We ran ωB97M-V/SMD//B3LYP-D4 on the second intermediate (Int2) for OH⁻ attack on SiF3-OSiH3 (a cluster representing SiO2) leading to Si–O bond rupture in water (6 further explicit waters, etchant at 1 mol/L, associative path; at this point: adduct) and found that its Si-O WBO (bond to leaving group) is 0.53, its net atomic charge of the silicon centre from intrinsic atomic orbitals is 1.93 e and its IAO charge on the leaving O is -1.01 e. We ran r2SCAN on Ru solute atom at the [1-10]-axis Σ3 symmetric tilt CSL boundary on the (111) plane of bcc W (substituted for the most compressed W atom, one solute atom per 0.70 nm² of grain boundary) (remark: this method missed its lab check) and found that its segregation energy relative to a substitutional site in bulk W (negative = favorable segregation) is -1.54 eV.